DFT results

crystal; symmetry; case; theory; remark; result
HfNiAs2; -; (001)-oriented slab, about 13 Å thick (on the ordered crystal's own axes), with Sb for the outermost As; DFT (LDA); -; work function Φ 4.5 eV
ZnRhRuTi; #99; (110) surface, 4.3 Å film; DFT-r2SCAN; -; work function Φ 4.6 eV
calcium pyroniobate (Ca2Nb2O7); #12; (110) surface, 16.4 Å film; DFT-r2SCAN; -; electron affinity 2.7 eV
ZnSc2Mg; #99; (110) surface, 4.4 Å film; HSEsol; -; calculated band gap 0.0 eV
Bi5HfLa3; #193; Ta-for-Hf substitution (Ta_Hf), 1 in 4; DFT-r2SCAN; -; "unit-cell edge length a 9.861 Å; unit cell dimension c 6.537 Å; average distance from the dopant site to its 8 nearest neighbors 3.019 Å; volumetric strain based on volume per atom -0.553 %"
Sr2SiGeS6; Fm-3m; -; mBEEF; -; density of states within about 0.4 eV of the Fermi energy 0.495 states/eV per atom
IrNb8; #69; (010) surface, 9.7 Å film; DFT-PBEsol; -; surface formation energy 3.0 J/m^2
Cd5S2Se3; #119; neutral Cd self-interstitial (Cd_i), 30-atom cell, from the pure elements; DFT-PBEsol; -; E_form 2.0 eV
CeScSi; I4/mmm; (001) surface, 7.8 Å film; WC; doubtful: it includes the strain energy of another functional's geometry; surface formation energy 0.9 J/m^2
PbSn2SSe2; I4/mmm; -; DFT-HSE06; -; calculated energy gap between occupied and unoccupied states 0.050 eV
A15 Ta3Au; Pm-3n; Ag substituting for Ta, 1 in 24; TM; doubtful: it includes the strain energy of another functional's geometry; substitution energy 0.8 eV
NiMoSrP2; #119; (100) surface, 3.9 Å film; PBEsol+SOC; -; surface formation energy 1.4 J/m^2
Au2PdLa3Mg3; #157; -; DFT-r2SCAN; -; "unit-cell edge length a 7.855 Å; unit cell dimension c 4.217 Å"
SnAgCsCl6; #149; -; DFT (LDA); -; calculated band gap 1.6 eV
In2AgBa2; #12; (010) surface, 10.4 Å film; DFT-PBEsol; -; surface formation energy 0.6 J/m^2
triiron boride (Fe3B); #62; -; PBEsol+SOC; -; "density of states within about 0.4 eV of the Fermi energy 1.019 states/eV per atom; largest single-site spin moment (m_max) 2.063 μ_B; largest single-atom μ_orb (magnitude) 0.043 μ_B"